| Formula | Space group | Functional | Remark | Atomic volume [Å³ per atom] |
|---|---|---|---|---|
| In$_{4}$Cu$_{3}$Mn | I4/mmm | DFT-r2SCAN | doubtful | 17.0 |
| Al$_{5}$PtTi | P4/mmm | DFT-HSE06 | - | 16.3 |
| ordered PuSb$_{0.25}$P$_{0.75}$ | Pm$\bar{3}$m | PET-OMat-S (machine-learned potential) | - | 24.8 |
| Al$_{2}$SSe$_{2}$ | Imm2 | DFT-HSE06 | - | 24.5 |
| ordered Mg$_{3}$Si$_{0.5}$Ge$_{1.5}$ | Amm2 | DFT-PBEsol | - | 19.6 |
| KNaLiNiO2 | I-4m2 | DFT-r2SCAN | - | 14.6 |
| Sn$_{5}$SiGe$_{8}$ | Cm | DFT-PBEsol | - | 26.6 |
| Ni$_{6}$Pt$_{5}$Fe | Immm | DFT-r2SCAN | - | 12.9 |